- orthorhombic BaSrZr$_2$O$_6$ (No. 38), +1.5% equibiaxial strain in (100): MACE-MPA-0 (machine-learned potential) energy relative to the unstrained cell 5.967 meV/atom, mean in-plane stress, positive in tension 3.993 GPa
- Cu2O (Pn-3m), +3% uniaxial strain along [111], other dimensions held: GGA-PBE energy relative to the unstrained cell 3.838 meV/atom, uniaxial stress, positive in tension 3.214 GPa
- Hg5SeTe4 (Cm), -0.5% biaxial strain in the (001) plane: GGA-PBEsol energy relative to the unstrained cell 0.273 meV/atom, mean in-plane stress, positive in tension -0.256 GPa
- monoclinic GeSi$_3$O$_8$ (No. 5), uniaxial [010] strain of -1.6%: MACE-MPA-0 (machine-learned potential) energy relative to the unstrained cell 0.583 meV/atom, uniaxial stress, positive in tension -0.735 GPa
- cubic Ru$_3$HgC (No. 221), uniaxial [110] strain of -1%: PET-OMat-S (machine-learned potential) energy relative to the unstrained cell 1.221 meV/atom, uniaxial stress, positive in tension -2.825 GPa
- orthorhombic PdNiSi$_2$ (No. 31), uniaxial ε_[010] = -4.5%, ε$_⊥$ = 0: GGA-PBE (remark: doubtful) energy relative to the unstrained cell 25.63 meV/atom
- trigonal AlBN$_2$ (No. 156), +4.5% equibiaxial strain in (0001), other strain components zero: PW91 energy relative to the unstrained cell 54.86 meV/atom, mean in-plane stress, positive in tension 21.04 GPa
- orthorhombic SnPbZrNbO$_6$ (No. 44), uniaxial [100] strain of -1.5%: SevenNet-l3i5 (machine-learned potential) energy relative to the unstrained cell 1.209 meV/atom, uniaxial stress, positive in tension -1.747 GPa
- monoclinic Ni$_4$Si$_3$Ge (No. 6), -2.25% equibiaxial strain in (010), other strain components zero: PET-OMat-S (machine-learned potential) energy relative to the unstrained cell 13.61 meV/atom, mean in-plane stress, positive in tension -8.236 GPa
- rhombohedral InGaZnO$_4$ (No. 160), uniaxial [0001] strain of -3%: PET-OMAD-S (machine-learned potential) energy relative to the unstrained cell 5.744 meV/atom, uniaxial stress, positive in tension -5.139 GPa
- trigonal Cd$_2$ZnSeTe$_2$ (No. 156), +1.6% equibiaxial strain in (10$\bar{1}$0): PET-OMAD-S (machine-learned potential) energy relative to the unstrained cell 3.379 meV/atom, mean in-plane stress, positive in tension 1.111 GPa
- In8P7As (Fmm2), +2% biaxial strain in the (001) plane, other dimensions held: PET-OMAD-S (machine-learned potential) energy relative to the unstrained cell 8.734 meV/atom, mean in-plane stress, positive in tension 2.584 GPa
- cubic BaTiO3 (Pm-3m), +5.4% shear strain between [001] and [110]: CHGNet 0.3.0 (machine-learned potential) energy relative to the unstrained cell 11.31 meV/atom, shear stress 5.140 GPa
- GeSi2O6 (C222), +2% biaxial strain in the (100) plane, other dimensions held: PET-OMat-S (machine-learned potential) energy relative to the unstrained cell 9.282 meV/atom, mean in-plane stress, positive in tension 4.850 GPa
- tetragonal KBa$_4$Sb$_3$O (No. 140), -0.75% equibiaxial strain in (010): GGA-PBE energy relative to the unstrained cell 0.680 meV/atom, mean in-plane stress, positive in tension -0.389 GPa
- monoclinic Pb$_7$GeO$_8$ (No. 8), +2% equibiaxial strain in (001): rev-vdW-DF2 energy relative to the unstrained cell 3.664 meV/atom, mean in-plane stress, positive in tension 1.691 GPa
- SiO2 (P6222), -1% biaxial strain in the (0001) plane: non-SCC DFTB (tight binding) energy relative to the unstrained cell 1.118 meV/atom, mean in-plane stress, positive in tension -1.375 GPa
- monoclinic TiSn$_3$S$_4$Se$_4$ (No. 12), +1% equibiaxial strain in (010): SevenNet-l3i5 (machine-learned potential) energy relative to the unstrained cell 0.896 meV/atom, mean in-plane stress, positive in tension 0.558 GPa
- monoclinic ScInAl$_4$N$_6$ (No. 8), -3% equibiaxial strain in (001): CHGNet 0.3.0+D3(BJ) (machine-learned potential) energy relative to the unstrained cell 18.93 meV/atom, mean in-plane stress, positive in tension -8.584 GPa
- monoclinic HfTi$_2$Ni$_2$Si$_3$ (No. 6), +1% equibiaxial strain in (001): PET-OMat-S (machine-learned potential) energy relative to the unstrained cell 1.313 meV/atom, mean in-plane stress, positive in tension 1.402 GPa
- monoclinic LaYSc$_2$O$_6$ (No. 8), uniaxial [100] strain of +0.75%: GGA-PBEsol energy relative to the unstrained cell 0.232 meV/atom, uniaxial stress, positive in tension 0.976 GPa
- rhombohedral Al$_2$PAs (No. 160), +1.5% equibiaxial strain in (11$\bar{2}$0): GGA-PBE energy relative to the unstrained cell 4.857 meV/atom, mean in-plane stress, positive in tension 2.302 GPa
- tetragonal Ba$_2$ZrTiO$_6$ (No. 99), -1.2% equibiaxial strain in (001): rigid-ion Morse (force field) (remark: doubtful) energy relative to the unstrained cell 4.317 meV/atom, mean in-plane stress, positive in tension -4.267 GPa
- rhombohedral Zn$_2$SnGeO$_6$ (No. 146), +0.75% equibiaxial strain in (0001): rigid-ion Morse (force field) energy relative to the unstrained cell 1.401 meV/atom, mean in-plane stress, positive in tension 2.905 GPa
- 1T-HfS2 (P-3m1), -1% biaxial strain in the (0001) plane: LDA energy relative to the unstrained cell 2.649 meV/atom, mean in-plane stress, positive in tension -1.854 GPa
- tetragonal Sr$_2$MgWO$_6$ (No. 87), -3% equibiaxial strain in (001): r²SCAN energy relative to the unstrained cell 18.56 meV/atom, mean in-plane stress, positive in tension -8.316 GPa
- FeB-type MnB, +1.5% equibiaxial strain in (001): GGA-PBEsol (remark: doubtful) energy relative to the unstrained cell 6.307 meV/atom
- RuCo4Si10 (R-3m), +1.5% uniaxial strain along [0001]: PET-OMat-S (machine-learned potential) energy relative to the unstrained cell 1.409 meV/atom, uniaxial stress, positive in tension 2.182 GPa
- rhombohedral In$_3$GaO$_6$ (No. 146), +0.8% equibiaxial strain in (10$\bar{1}$0): GGA-PBEsol energy relative to the unstrained cell 1.053 meV/atom, mean in-plane stress, positive in tension 2.021 GPa
- chalcopyrite BeSiN2 (I-42d), +2.4% uniaxial strain along [001], other dimensions held: GGA-PBE energy relative to the unstrained cell 5.838 meV/atom, uniaxial stress, positive in tension 9.377 GPa
- rhombohedral HgZn$_2$O$_3$ (No. 146), +3.6% equibiaxial strain in (0001): SevenNet-0+D3(BJ) (machine-learned potential) energy relative to the unstrained cell 15.14 meV/atom, mean in-plane stress, positive in tension 4.704 GPa
- monoclinic W$_3$S$_5$Se (No. 8), +3% equibiaxial strain in (001), other strain components zero: GFN1-xTB (tight binding) energy relative to the unstrained cell 21.93 meV/atom, mean in-plane stress, positive in tension 6.407 GPa